Simulation summary

We ran DFT (LDA) on monoclinic K₂Na₂SiCN₄ (space group Cm) (remark: doubtful: it includes the strain energy of another functional's geometry) and found that its enthalpy of mixing ΔH_mix from the C2/m end members K₄SiCN₄ and Na₄SiCN₄ is 40.35 meV/atom. When monoclinic KNa₃SiCN₄ (space group Cm) is calculated with DFT-r2SCAN (remark: doubtful: the cell and its end members may not have kept one structure), the enthalpy of mixing ΔH_mix from the C2/m end members K₄SiCN₄ and Na₄SiCN₄ is 24.58 meV/atom.